the gas-phase dissociative ionization e⁻ + AlCl2(NH2) → AlCl2⁺ + NH2 + 2 e⁻ | CCSD(T)//ωB97X-D3(BJ) (remark: not checked against measurements) | thermodynamic energy threshold E_thr at 0 K 12.43 eV
bare molybdenum(110), HfCl4 adsorbed on a full inhibitor layer of (dimethylamino)trimethylsilane (bound by SiMe3(NMe2) → SiC5H14N* + ½ H2; 2.0 per nm²), 1.54 nm² supercell | transition-state theory on optB88-vdW//r2SCAN+rVV10 (remark: not checked against measurements; it binds more strongly between the inhibitors; with estimated vibrations) | common logarithm of k_des in s⁻¹ for the molecularly adsorbed species leaving intact at 150 °C 11.2 | common logarithm of k_des in s⁻¹ for the molecularly adsorbed species leaving intact at 250 °C 12.2 | common logarithm of k_des in s⁻¹ for the molecularly adsorbed species leaving intact at 350 °C 12.9